Calculated properties

Sr$_{2}$InBi$_{4}$ (P$\bar{4}$m2, tetragonal) was studied in r²SCAN+rVV10, where its DOS at E$_{F}$ with SOC equals 0.42 per eV per atom.